First-principles data

r2SCAN predicts that Ra2YSbO6 [Fm-3m] has an electronic permittivity of 4.03.
PBEsol gives cubic Hf-Re compound HfRe [No. 221] a volume of 17 Å³/atom.
LDA gives hexagonal MoB2 (molybdenum diboride) [No. 194] a depth of absorption at 30.4 nm by TDDFT of 10.6 nm, a depth of absorption at 58.4 nm by TDDFT of 7.0 nm, a reflectance at 30.4 nm by TDDFT of 1.77 % and a reflectance at 58.4 nm by TDDFT of 35.4 %.
r²SCAN+rVV10 predicts that TlInSeS [P63/mmc] has a volume of 25 Å³/atom.
r2SCAN predicts that rhombohedral BaTeO3 (barium tellurite) [No. 161] has a formation energy of -2.1 eV/atom.
phonons alone in r²SCAN, at 300 K predicts that Mg2RhPt [Fm-3m] has a mean free path of electrons at 300 K of 32.7 nm.
r²SCAN, for one domain at 0 K gives hexagonal Er3CuSiS7 [No. 173] a size of the longitudinal piezoelectric coefficient d along c of 45.9 pC/N.
r²SCAN, for the best-conducting or the mean polarisation gives tetragonal YCdSb (yttrium cadmium antimonide) [No. 129] an energy of the lowest plasmon for the best-conducting or the mean polarisation of 13.94 eV.
r²SCAN+rVV10 predicts that rhombohedral Al4Si4C7 [No. 166] has a volume of 11 Å³/atom.
r2SCAN predicts that OsB2 [P63/mmc] has a formation energy of -0.2 eV/atom.
G0W0 from r²SCAN gives tetragonal AgGaSnSe4 (silver gallium tin selenide) [No. 82] a least direct gap by G0W0 from r2SCAN of 1.98 eV and an excess of the least direct gap over the band gap by G0W0 from r2SCAN of 0.00 eV.
r²SCAN+rVV10 predicts that orthorhombic magnesium tin nitride has a density of 5.14 g/cm³, an energy above competing phases of -141 meV/atom and a cohesive energy of 4.28 eV/atom.